Calculated properties

formula  symmetry  system  functional  remark  result  expt.
GaAlPSb  Pmm2  -  GGA-PBEsol  -  calculated energy gap 0.22 eV  -
HfPtS4  P2/m  -  PBE+D3(BJ)  -  lattice parameter a 5.622 Å; length of lattice vector b 3.596 Å; cell parameter along the c axis 5.883 Å; theoretical density 7.012 g/cm³; mean nearest-neighbour distance 2.446 Å; lattice parameter β (conventional cell) 92.22 °  -
SrCu2As2  P-3m1  +1.2% biaxial strain in the (0001) plane  r²SCAN  -  electronic DOS in a window of about ±0.2 eV centered on the Fermi energy 0.729 states/eV per atom; strain energy 1.681 meV atom⁻¹; average of the two in-plane principal stresses (tension taken as positive) 1.003 GPa  -
Ca3BAsO3  P63/mmc  -  MACE-MPA-0 (machine-learned potential)  without LO-TO splitting  highest phonon wavenumber at q = 0 (without LO–TO splitting) 1246 cm-1  -
calcium difluoride (CaF2)  Pnnm  -  r2SCAN+D4  -  calculated energy gap 7.62 eV  CaF2 (Fm-3m): band gap = 11.8 eV (indirect)
corundum-type gallium sesquioxide  -  -0.5% (11-20) biaxial strain  GGA-PBE  -  lattice strain Δd/d_0 of the (11-20) planes 0.389 %  -
CdMnTe2  Cmmm  -1% (100) biaxial strain  GGA-PBE  -  lattice parameter a 8.341 Å; length of lattice vector b 11.84 Å; cell parameter along the c axis 4.223 Å; theoretical density 6.728 g/cm³; mean nearest-neighbour distance 2.961 Å; shortest Mn–X distance (X in the first shell) 2.961 Å  -
LiV4Cd3O12  R-3  -  PBE+U  -  cell volume per atom 11.1 Å³ per atom  -
HfZr2SiN2  Amm2  -  GGA-PBE  -  electronic DOS in a window of about ±0.2 eV centered on the Fermi energy 0.522 states/eV per atom  -
LiAg5Sn2  Pm  -  GGA-PBEsol  -  cell volume per atom 17.7 Å³ per atom  -
Cd6S3Se2Te  Cm  -1.5% [001] uniaxial strain  PET-OMat-S (machine-learned potential)  -  strain energy 0.797 meV atom⁻¹; uniaxial tensile stress (negative in compression) -0.578 GPa  -
CdZn5O6  P3m1  -0.5% (0001) biaxial strain  GGA-PBE  -  cell volume per atom 13.0 Å³ per atom  -